First-principles data

Formula, System, Functional, Remark, Result
bare Ta(110), "surface Ta atom (bonded to H and 10 Ta, and to B of the adsorbate; 0.1 Å above the adsorbate-free surface's top heavy atom; one of 3 alike) beside the adsorbed product of the step BH3 → BH2* + H*, coverage 0.81 per nm²", RPBE ΔSCF on r2SCAN+rVV10 geometries, "its lab check passed, but had no case like this; the product may have lower forms", "core-level Ta 4f7/2 binding energy (from the Fermi level, calibrated to one measured line) 21.91 eV; core-level Ta 4f7/2 binding-energy shift (relative to the substrate's own line) 0.34 eV"
adsorbate-free cubic-phase TaN(100) with structural distortion, "surface Ta atom (bonded to 5 N, and to N of the adsorbate; 0.5 Å below the adsorbate-free surface's top heavy atom; one of 3 alike) beside intact adsorbed benzotriazole, coverage 0.65 per nm²", r2SCAN ΔSCF on r2SCAN+rVV10 geometries, "its lab check passed, but had no case like this; the thin slab distorts; the surface is metastable, as it has a lower form; the slab is probably too thin, so it may be 0.4 eV off; its calibration, in a metal, may not carry over", "core-level Ta 4f7/2 binding energy (from the Fermi level, calibrated to one measured line) 23.94 eV"